InGaZnO4 (amorphous, quench rate = 3 K/ps), Zn atom (bonded to 4 O; 3.09 Å from the defect) at interstitial H (charge -1; as H on metal; nearest metals Ga at 1.6 Å, Zn at 2.0 Å, Zn at 2.4 Å, Ga at 3.1 Å and Zn at 3.1 Å) | HSE06 on r²SCAN geometries (remark: such values missed their lab check; a learned potential made the glass; usually not the lowest form at this charge) | ⁶⁷Zn quadrupolar coupling constant C_Q: 23.1 MHz